hydroxylated monoclinic HfO2(-111) with 2.3×10¹⁴ cm⁻² terminal and 2.3×10¹⁴ cm⁻² bridging OH groups, reaction O-H* + SiH3(NSi2H6) → O-SiH3* + disilazane (first ligand exchange), in-plane supercell area 1.31 nm² / r²SCAN+rVV10 (remark: a more strongly bound state lies off this path) / zero-point energy correction to the adsorption energy before reaction: 0.07 eV
Sn(NMe2)4 adsorbed on β-Si3N4(0001) with 6.0 OH and 6.0 NH per nm², molecular adsorption, coverage 0.67 nm⁻² / rev-vdW-DF2//r²SCAN+rVV10 (remark: not checked against measurements; the surface is metastable, as it has a lower form) / E_ads (negative for stable adsorption): -1.18 eV
OH-covered am-InGaZnO4 in a rearranged geometry, with 3.4 × 10¹⁴ OH/cm² replaced by F, reaction OH(surface) + HF(g) → F(surface) + H2O(g), 1.16 nm² slab cell / RPBE//r²SCAN+rVV10 (remark: not checked against measurements; one patch of a glass that a learned potential made) / integral reaction energy at this coverage, averaged from zero coverage: -0.34 eV / mean reaction energy between 1.7 nm⁻² and this coverage: -0.16 eV
zinc- and germanium-codoped wurtzite GaN, with 8.33% and 8.33% of cation sites occupied, respectively, fully relaxed, single Ga40Zn4Ge4N48 SQS / r²SCAN (remark: not checked against measurements) / static dielectric constant perpendicular to c at fixed strain: 9.92 / static k value along c at fixed strain: 11.07
OH surface species on an MoSi2(112) slab (tetragonal, Si-terminated) / rev-vdW-DF2 / net Bader charge of the adsorbate: -0.81 e / ΔΦ upon adsorption (1 adsorbate per 1.24 nm²): -0.01 eV / wavenumber of the stiffest harmonic adsorbate mode: 3692 1/cm
amorphous In-Zn oxide (In:Zn = 1:5), O atom (bonded to 1 In and 3 Zn; to 1 In and 4 Zn without the defect; 1.92 Å from the defect) at an O vacancy (charge +2; the missing O was bonded to 4 Zn; nearest metals Zn at 1.9 Å, Zn at 2.0 Å, Zn at 2.1 Å, Zn at 2.5 Å and Zn at 2.9 Å) / r²SCAN (remark: not checked against measurements; a learned potential made the glass; without the cell's charged background, about 0.2 eV higher per unit of positive charge; with the core hole its sign may differ) / initial-state oxygen 1s core-electron binding energy minus its mean value in the film without defects: 0.01 eV / initial-state ΔBE(O 1s) vs. the same atom without the defect: -0.46 eV
bare (110) face of molybdenum, MoO2Cl2 adsorbed on a full inhibitor layer of N,N-dimethylaniline (bound by PhNMe2 → C8H10N* + ½ H2; 2.0 per nm²), in-plane cell area 1.54 nm² / r²SCAN+rVV10 (remark: not checked against measurements) / E_ads of the molecule (negative = bound): -3.22 eV
LiAg2Ge (Fm-3m, cubic) / TASK (remark: not checked against measurements) / ρλ at constant λ: 11.7 ×10⁻¹⁶ Ω m²
dimer-reconstructed Si(100)-(2×1) surface with each dimer atom capped by one H, etch step (*Si)Si(OH)3 + H2O2(g) → *Si(OH) + Si(OH)4(g) (H2O2 breaking the last Si-Si back bond; once the site has reacted with 2 H2O), 1.18 nm² slab cell / transition-state theory on ωB97M-V//r²SCAN+rVV10 (remark: r2SCAN+rVV10 missed its lab check on barriers; a lower path may exist) / log10 r (r in s⁻¹ per free site) from the gas phase at 1 Torr, 25 °C: -11.6 / log10 r (r in s⁻¹ per free site) from the gas phase at 1 Torr, 250 °C: -6.3 / log10 r (r in s⁻¹ per free site) from the gas phase at 1 Torr, 600 °C: -3.2 / log10 k_ads→TS (s⁻¹) at 25 °C, adsorbed state as reactant: -7.5 / log10 k_ads→TS (s⁻¹) at 250 °C, adsorbed state as reactant: 0.7 / log10 k_ads→TS (s⁻¹) at 600 °C, adsorbed state as reactant: 5.1
gaseous Mo(PH3)⁻, sextet, anion of: (phosphine)molybdenum / ωB97M-V//ωB97X-D3(BJ) (remark: the quartet is spin-contaminated, so the true gap may differ much; the ion is at best metastable) / electronic energy of the quartet relative to the sextet: 0.47 eV
3C-SiC (F-43m), O on C's site, 3C polytype, charge +1, spin 1/2, about Td symmetry, nucleus: Si with 4 C at 1.87 to 1.89 Å, 3.09 Å from the atom with the most spin, mean of 12 alike / DD-PBE0 on HSE06 geometries (remark: the cell is far too small for this state) / site spin magnetisation (Voronoi-cell integration): 0.010 electrons
amorphous SiO2 surface with an OH density of 4.1 nm⁻², reaction O-H* + Hf(NMe2)4 → O-Hf(NMe2)3* + HNMe2 (Hf(NMe2)4 = tetrakis(dimethylamido)hafnium) at a full inhibitor layer of dichlorodimethylsilane (bound by SiMe2Cl2 + H* → SiC2H6Cl* + HCl; 2.8 per nm²), less one molecule per cell,, A = 1.45 nm², P = 10 Pa / transition-state theory on r²SCAN+rVV10 (remark: not checked against measurements; from a constrained structure, not a true saddle; one patch of a glass that a learned potential made; the slab has a lower form; with estimated vibrations) / Arrhenius activation energy of the surface reaction starting from the adsorbed state at 250 °C: 0.05 eV / log10 A (s⁻¹), reaction from the adsorbed state, 250 °C: 9.9 / log10 k_fwd (k_fwd in s⁻¹, adsorbed reactant) at 250 °C: 9.4 / log10(k_−1/s⁻¹) for the reverse step at 250 °C: 2.3 / log10 of the fraction of impinging molecules that react at 250 °C: -2.9
HCl(ads) on Cl-precovered Ir(111) with an Cl areal density of 6.8 × 10^14 cm⁻², slab cell with a surface area of 1.03 nm² / rev-vdW-DF2 (remark: an adsorbed state may be short-lived) / adsorbate Cl–H bond length: 1.31 Å
gas-phase dissociative electron attachment e⁻ + GeCl3(OMe) → GeCl2(OMe) + Cl⁻ / r²SCAN-D4//ωB97X-D3(BJ) (remark: not checked against measurements) / thermochemical reaction threshold ΔE(0 K): 0.21 eV
Co(iPr-dad)2 adsorbed on Si-terminated CoSi2(111) precovered with 4.0 I per nm², 1.49 nm² cell, iPr-dad: 1,4-diisopropyl-1,4-diazabutadiene / RPBE//rev-vdW-DF2 (remark: the same calculation in rev-vdW-DF2 missed its lab check on clean surfaces) / adsorption energy (negative values indicate binding): 0.78 eV / E_ads − E_ads(clean surface), positive if weaker: 0.37 eV
electron-attachment-induced fragmentation of vapor-phase RuI(CO)3 into Ru(CO)3⁻ and neutral I / PBE0-D3(BJ)//ωB97X-D3(BJ) (remark: not checked against measurements) / thermochemical reaction threshold ΔE(0 K): 0.76 eV
rearranged form of hydroxylated hexagonal La2O3(0001), with OH, after replacing 2.5 OH per nm² by F, removal of one surface atom as LaF3(g), 1.20 nm² cell / r²SCAN+rVV10 (remark: not checked against measurements; an upper bound) / lowest removal energy found among the sites, with any ligands supplied by the surface: 6.45 eV
one Mn atom on free-standing monolayer 1H-WSe2 with two neighbouring Se vacancies in the upper face / rev-vdW-DF2 on r²SCAN+rVV10 geometries (remark: not checked against measurements) / E_b(top→bottom) through the sheet, referenced to the landing site: 2.93 eV / out-of-plane diffusion barrier across the sheet from the bottom side, from the landing site: 0.32 eV
Cu2O(100) slab with 5.6 bridge-bonded OH per nm² (native Cu oxide model), reaction O-H* + HfCl4 → O-HfCl3* + HCl at a full inhibitor layer of acetic acid (bound by AcOH + OH* → C2H3O2* + H2O; 5.6 per nm²), less one molecule per cell,, A = 1.43 nm², P = 10 Pa / transition-state theory on r²SCAN+rVV10 (remark: not checked against measurements; an unconfirmed saddle; with estimated vibrations) / Arrhenius activation energy of the surface reaction starting from the adsorbed state at 250 °C: 1.36 eV / log10 A (s⁻¹), reaction from the adsorbed state, 250 °C: 13.1 / log10 k_fwd (k_fwd in s⁻¹, adsorbed reactant) at 250 °C: 0.0 / log10 of the fraction of impinging molecules that react at 250 °C: -0.1
alpha-Al2O3, point defect Mg_Al, charge 0, spin 1/2, about C1 symmetry, nucleus: Mg with 6 O at 1.90 to 2.34 Å, part of the defect, 2.34 Å from the atom with the most spin / HSE / ²⁵Mg quadrupolar coupling constant C_Q: 8.76 MHz / quadrupolar asymmetry parameter η_Q: 0.13 / site spin magnetisation (Voronoi-cell integration): 0.004 electrons / PAW-sphere s spin population of the atom: -0.001 electrons / d contribution to the site's PAW-sphere spin magnetisation: 0.001 electrons
gas-phase electron-impact dissociative ionization e + AlH2(OSiH3) → AlH2⁺ + SiH3O + 2e / CCSD(T)//ωB97X-D3(BJ) (remark: not checked against measurements) / thermochemical reaction threshold ΔE(0 K): 13.02 eV
vacancy-compensated antipolar Pbca-Hf0.5Zr0.5O2 (3.12 cation% La, 3.12 cation% Sc, 1.56% of O sites vacant), fully relaxed, single Hf15Zr15LaScO63 SQS / GGA-PBEsol (remark: not checked against measurements) / smallest pseudocubic lattice constant: 5.014 Å / length of the middle pseudocubic axis: 5.083 Å / longest pseudocubic axis: 5.242 Å
amorphous mixed oxide of indium, gallium and zinc in the atomic proportions 4:2:3, In atom (with a share of the trapped electrons; neighbours O at 2.19, 2.20, 2.24, 2.28 and 2.63 Å; nearest metal Ga at 2.78 Å; 1.84 Å from the defect) at an O vacancy (charge 0; the missing O was bonded to 2 In and 1 Ga; nearest metals Ga at 1.4 Å, In at 1.8 Å, In at 2.3 Å, Zn at 2.7 Å and Zn at 3.4 Å) / HSE06 on r²SCAN geometries (remark: such values missed their lab check, which had only other elements; a learned potential made the glass; the sign means little, as η is near 1) / QCC C_Q for In-115: -249 MHz / η_Q: 0.96
TS for the gas-phase reaction of Al(CH3)3 with cyclo[NHSiH2NHSiH2] to give Al(NHSiH2NHSiH2CH3)(CH3)2, singlet path; second reactant: a molecular model of a silazane ring of two Si; surface modeled: silicon nitride / ωB97X-D3(BJ) / absolute value of the imaginary frequency: 234 1/cm / aluminum–silicon interatomic distance for the additional bond joining the reactants: 2.74 Å / Mayer bond order of the additional Al–Si bond between the two reactants: 0.17 / overall charge on the first reactant's atoms by Hirshfeld (stockholder) partitioning: -0.04 e
gas-phase dissociative electron attachment e⁻ + SiMe3(iBu) → SiMe2(iBu) + CH3⁻ / r²SCAN-D4//ωB97X-D3(BJ) (remark: not checked against measurements) / thermochemical reaction threshold ΔE(0 K): 3.71 eV
Si2(ads) on NiAl(110) with Al/Ni termination / r²SCAN+rVV10//rev-vdW-DF2 (remark: the same calculation in rev-vdW-DF2 missed its lab check) / ΔE_f [SiH4(g)/H2(g) reference]: -0.17 eV
amorphous mixed oxide of indium, gallium and zinc in the atomic proportions 5:1:6, In atom (with a share of the trapped electrons; neighbours O at 2.03, 2.04, 2.21 and 2.26 Å; nearest metal Zn at 3.10 Å; 2.18 Å from the defect) at an O vacancy (charge 0; the missing O was bonded to 4 In; nearest metals In at 1.5 Å, In at 2.1 Å, In at 2.2 Å, In at 2.6 Å and Zn at 3.7 Å) / LAK ΔSCF on r²SCAN geometries (remark: not checked against measurements; a learned potential made the glass) / In 3d BE shift vs. mean In BE of the defect-free film: 0.16 eV
gas-phase dissociative electron attachment e⁻ + Rh(EtCp) → Rh + EtCp⁻ / ωB97M-V//ωB97X-D3(BJ) (remark: not checked against measurements; a ground state's spin is unsure; an atom's spin-orbit lowering may be too small) / thermochemical reaction threshold ΔE(0 K): 1.56 eV
sublimation 1/2 Mg2(dmamp)2(acac)2(s) → MgC11H21NO3(g), crystal of discrete molecules packed in P-1, 1 f.u. in the primitive cell / rev-vdW-DF2 (remark: this method missed its lab check on differences between like compounds; probably too high, as the crystal has no thermal expansion or disorder) / sublimation entropy ΔS_sub at 298 K and 1 bar: 257 J/(mol K)
D019 MgCd3, cell and coordinates from the r²SCAN meta-GGA / LAK / average Fermi velocity: 11.6 ×10⁵ m/s
a-HfF4, top Hf atom (originally bonded to 6 F) carrying 1 acac (the surface has 1 F fewer), 1.39 nm² slab cell / r²SCAN+rVV10 (remark: one site of one small amorphous model) / q_Bader(Hf): 2.86 e / Σq_Bader over the ligands: -0.55 e / displacement of the Hf atom away from the surface: 0.10 Å / shortest Hf–surface bond length: 2.12 Å / N_b(Hf–surface), remaining: 4
adlayer of OH on the Si-terminated (111) surface of C54 TiSi2, slab cell with a surface area of 1.36 nm² / optB88-vdW//rev-vdW-DF2 (remark: not checked against measurements; the surface itself rearranges; may be far too high, as forms that rebuild the surface were set aside) / E_f per adsorbate at 8.8 nm⁻² (average, referenced to H2O(g) and H2(g)): -1.20 eV / E_f per adsorbate at 11.0 nm⁻² (average, referenced to H2O(g) and H2(g)): -1.17 eV / E_f per adsorbate at 13.2 nm⁻² (average, referenced to H2O(g) and H2(g)): -1.16 eV